Q: What does HSE12 give for ordered Hg₀.₂Mg₀.₈S (I4̄) (+4.5% uniaxial strain along [110], other dimensions held)?
A: The computed band-gap energy is 3.50 eV.

Q: What does TM give for TaSi3C4 (Amm2)?
A: The N(E) within ~0.2 eV of EF is 0.261 states/eV per atom.

Task: estimate the LAK result for BaGeAs₂O₈ (C2/m) (+1.6% biaxial strain in the (001) plane).
Answer: E_onset (α = 10 μm⁻¹) 5.055 eV, spectral reflectance at 589 nm 8.313 %, index of refraction n for 589 nm light 1.810, Im(ñ) at 589 nm 0.000, index of refraction n for 193 nm light 2.054 and Im(ñ) at 193 nm 0.420

Q: What does PBEsol+DMFT give for InNi₂CoSb (P3m1)?
A: The largest long-lived d-shell local moment in the paramagnetic state is 0.381 μ_B, the maximum short-time (τ = 0) d-shell moment is 1.437 μ_B and the m*/m_band is 1.574.

Q: What does vdW-DF3-opt2 give for Hg₃PbSSe₃ (P3m1) (-3% biaxial strain in the (0001) plane)?
A: The volume is 30.0 Å^3/atom.

Q: What does rev-vdW-DF2 give for PdAs₂F₁₂ (P1̄)?
A: The heat of formation is -1.81 eV per atom.

Q: What does DFT (PBEsol) give for ScInS2 (R-3m)?
A: The heat of formation is -1.34 eV per atom.

Q: What does HSE06 hybrid DFT give for Cd₃GeTe₄ (Pm3̄m)?
A: The lowest ω_opt(Γ) (< 0 if imaginary) is -103.4 cm-1.